DFT results

DFT-PBE run on Ti5CN4 (R-3m) finished: density of states within about 0.4 eV of the Fermi level = 0.392 states/eV per atom